{"formula": "Mg4ZnSe5", "sg": "R3m", "case": "neutral Mg vacancy, Mg-rich", "xc": "DFT-r2SCAN", "formation energy [eV]": 5.49}
{"formula": "CrGdO6Te", "sg": "No. 163", "case": "neutral missing Cr atom, Cr-rich limit", "xc": "r2SCAN+U", "formation energy [eV]": 8.85}
{"formula": "RbAgO", "sg": "I4/mmm", "case": "neutral O vacancy, O-rich", "xc": "DFT-r2SCAN", "formation energy [eV]": 2.93}
{"formula": "AlGa2N3", "sg": "No. 44", "case": "neutral missing Ga atom, Ga-rich limit", "xc": "DFT-r2SCAN", "formation energy [eV]": 7.42}
{"formula": "Dy2Ge4Ta3", "sg": "No. 14", "case": "neutral missing Ta atom, Ta-rich limit", "xc": "DFT-r2SCAN", "formation energy [eV]": 2.17}
{"formula": "Ca4Ga3Pt", "sg": "No. 38", "case": "neutral missing Ca atom, Ca-rich limit", "xc": "DFT-r2SCAN", "formation energy [eV]": 2.05}
{"formula": "ZnBeTe2", "sg": "P-4m2", "case": "neutral Zn vacancy, Zn-rich", "xc": "r2SCAN+rVV10", "formation energy [eV]": 2.48}
{"formula": "ordered ZnTe0.5Se0.5", "sg": "No. 160", "case": "neutral missing Zn atom, Zn-rich limit", "xc": "DFT-r2SCAN", "formation energy [eV]": 2.43}
{"formula": "PtSSn", "sg": "No. 198", "case": "neutral missing S atom, S-rich limit", "xc": "r2SCAN+rVV10", "formation energy [eV]": 3.10}
{"formula": "ordered Cd0.8Zn0.2S", "sg": "No. 160", "case": "neutral missing Zn atom, Zn-rich limit", "xc": "DFT-r2SCAN", "formation energy [eV]": 3.98}
{"formula": "Ta2W2O11", "sg": "R-3m", "case": "neutral W vacancy, W-rich", "xc": "r2SCAN+rVV10", "formation energy [eV]": 12.60}
{"formula": "LaCd3As3", "sg": "Ama2", "case": "neutral Cd vacancy, Cd-rich", "xc": "DFT-r2SCAN", "formation energy [eV]": 1.29}
{"formula": "O9Sr2Ta5", "sg": "No. 123", "case": "neutral missing O atom, O-rich limit", "xc": "DFT-r2SCAN", "formation energy [eV]": 5.90}
{"formula": "ordered Mg0.5Zn0.5Se0.5S0.5", "sg": "No. 156", "case": "neutral missing Zn atom, Zn-rich limit", "xc": "DFT-r2SCAN", "formation energy [eV]": 4.23}
{"formula": "CoMn", "sg": "No. 221", "case": "neutral missing Co atom, Co-rich limit", "xc": "DFT-r2SCAN", "formation energy [eV]": 2.61}
{"formula": "pyrochlore yttrium ruthenate", "case": "neutral missing O atom, O-rich limit", "xc": "DFT-r2SCAN", "formation energy [eV]": 4.10}
{"formula": "LaMgAg4", "sg": "Cmmm", "case": "neutral La vacancy, La-rich", "xc": "DFT-r2SCAN", "formation energy [eV]": 2.73}
{"formula": "Sr2La2O5", "sg": "Cmce", "case": "neutral O vacancy, O-rich", "xc": "DFT-HSE06", "formation energy [eV]": 6.21}
{"formula": "GeNZr2", "sg": "No. 194", "case": "neutral missing Ge atom, Ge-rich limit", "xc": "DFT-r2SCAN", "formation energy [eV]": 1.89}
{"formula": "HfO6Sr4", "sg": "No. 167", "case": "neutral missing O atom, O-rich limit", "xc": "DFT-r2SCAN", "formation energy [eV]": 6.85}
{"formula": "Ga2NaPt4", "sg": "No. 136", "case": "neutral missing Ga atom, Ga-rich limit", "xc": "DFT-r2SCAN", "formation energy [eV]": 2.89}
{"formula": "ZnInGaO4 (IGZO)", "sg": "No. 12", "case": "neutral missing O atom, O-rich limit", "xc": "DFT-r2SCAN", "formation energy [eV]": 4.27}
{"formula": "SbSc3Te2", "sg": "No. 71", "case": "neutral missing Sc atom, Sc-rich limit", "xc": "r2SCAN+rVV10", "formation energy [eV]": 0.75}
{"formula": "BaCu2Se2", "sg": "Pnma", "case": "neutral Cu vacancy, Cu-rich", "xc": "DFT-r2SCAN", "formation energy [eV]": -0.30}